Relaxed structures from a DFT study of C on O's site next to Mg on Hf's site in HfO2 (P21/c); on the O site with 3 Hf at 2.04 to 2.14 Å

They can include metastable forms, forms that only their symmetry keeps from distorting, and reference structures, such as a clean host or a free molecule. Many lattices were held, and may come from another functional. Learned potentials proposed many of the starting structures, and made any amorphous part.

A supercell with the defect (1 C, 47 Hf, 1 Mg and 95 O atoms, charge -2), relaxed in r2SCAN:
144
Lattice="-4.2489 10.3633 -5.2169 4.2489 10.3633 5.2169 11.0918 -5.1816 -5.2374" pbc="T T T"
Hf 7.635 5.357 -8.941
O 6.047 6.463 -7.92
O 6.605 9.114 -7.753
O 6.649 3.849 -7.718
O 8.612 6.091 -7.157
O 8.492 0.883 -7.038
O 3.335 6.041 -7.016
O 8.467 11.265 -7.037
Hf 5.063 10.157 -6.76
Hf 5.075 4.985 -6.723
Hf 7.371 7.625 -6.477
Hf 7.305 2.366 -6.317
Hf 2.173 7.567 -6.306
O 9.003 3.52 -6.051
O 9.031 -1.722 -6.034
O 3.897 3.469 -6.001
O -1.184 8.6 -6.048
O 3.893 8.648 -6.033
O 9.013 8.745 -6
O 10.841 1.297 -5.37
O 10.851 6.433 -5.365
O 5.736 11.637 -5.356
O 10.953 -3.915 -5.323
O 5.737 1.255 -5.336
O 0.62 6.427 -5.337
O 5.74 6.451 -5.346
O 0.603 11.621 -5.292
O 10.843 11.622 -5.346
O 6.221 3.929 -5.104
O 1.112 9.102 -5.104
O 6.225 9.118 -5.147
O 8.099 6.847 -4.538
O 8.054 1.725 -4.436
O 2.939 6.89 -4.407
O 2.962 12.073 -4.43
O 8.052 12.07 -4.442
Hf 9.866 -2.387 -4.17
Hf 9.764 2.826 -4.157
Hf 4.674 7.969 -4.158
Hf 9.762 7.988 -4.163
Hf 9.75 13.169 -4.161
Hf 4.655 2.807 -4.122
Hf -0.461 7.983 -4.146
Hf 4.667 13.178 -4.15
Hf -0.568 13.157 -4.005
Hf 6.878 0.204 -3.695
Hf 11.98 0.245 -3.742
Hf 1.746 5.371 -3.687
Hf 6.869 5.432 -3.728
Hf 11.999 5.408 -3.708
Hf 1.789 10.58 -3.715
Hf 6.869 10.569 -3.728
Hf 11.985 10.573 -3.705
Hf 6.887 15.779 -3.709
O -1.618 9.499 -3.457
O 8.575 -0.888 -3.437
O 3.449 4.266 -3.361
O 8.577 4.307 -3.42
O 3.505 9.487 -3.428
O 8.573 9.462 -3.406
O 8.572 14.649 -3.407
O 3.476 14.665 -3.421
C -2.417 12.327 -3.108
O 5.289 1.333 -2.714
O 10.403 1.374 -2.749
O 0.194 6.521 -2.731
O 5.306 6.514 -2.727
O 10.425 6.525 -2.741
O 0.276 11.656 -2.696
O 5.317 11.691 -2.75
O 10.408 11.701 -2.734
O 5.295 16.879 -2.737
O 0.647 3.868 -2.553
O 5.785 -1.332 -2.506
O 5.774 3.845 -2.492
O 10.902 3.872 -2.522
O 0.711 9.011 -2.507
O 5.813 9.025 -2.515
O 10.898 9.036 -2.501
O 0.652 14.194 -2.484
O 5.793 14.203 -2.516
O 7.643 6.099 -1.852
O 2.461 0.836 -1.756
O 7.604 0.891 -1.821
O 2.484 6.008 -1.768
O 12.743 6.065 -1.821
O 2.547 11.236 -1.804
O 7.628 11.244 -1.83
O 2.499 16.392 -1.805
Hf 4.167 -0.176 -1.521
Hf -0.86 4.941 -1.522
Hf 9.331 4.976 -1.543
Hf -0.796 10.107 -1.545
Hf 4.248 10.147 -1.532
Hf 9.327 10.137 -1.528
Hf 4.228 15.322 -1.534
Hf -0.895 15.375 -1.528
Hf 4.161 4.861 -1.446
Mg 1.314 2.453 -1.223
Hf 6.407 2.391 -1.071
Hf 11.552 2.398 -1.116
Hf 1.348 7.544 -1.093
Hf 6.414 7.543 -1.096
Hf 11.568 7.561 -1.091
Hf 1.344 12.733 -1.083
Hf 6.446 12.735 -1.097
Hf 1.33 17.917 -1.097
O 8.154 3.477 -0.816
O 13.259 3.498 -0.82
O 3.063 8.641 -0.825
O 8.139 8.651 -0.801
O 3.052 13.827 -0.81
O 3.029 3.369 -0.664
O 4.847 6.429 -0.114
O 9.989 6.446 -0.126
O 4.887 11.631 -0.139
O 5.418 3.937 0.113
O 10.475 3.939 0.095
O 0.236 3.991 0.114
O 0.258 9.117 0.1
O 5.362 9.112 0.11
O 10.464 9.104 0.103
O 0.254 14.282 0.122
O 5.373 14.287 0.088
O 0.233 19.435 0.075
O 7.182 6.881 0.787
O 12.332 6.888 0.781
O 2.042 6.975 0.812
O 2.066 12.088 0.801
O 7.194 12.076 0.799
O 2.068 17.255 0.8
Hf 3.794 8.007 1.086
Hf 8.892 7.998 1.083
Hf 3.806 13.169 1.098
Hf 5.995 5.385 1.509
Hf 6.002 10.61 1.565
O 2.703 4.529 1.739
O 2.611 9.498 1.806
O 7.719 9.491 1.798
O 2.581 14.654 1.81
O 4.373 11.66 2.427
O 4.46 6.544 2.501
O 4.929 9.028 2.714
Hf 3.41 10.202 3.696
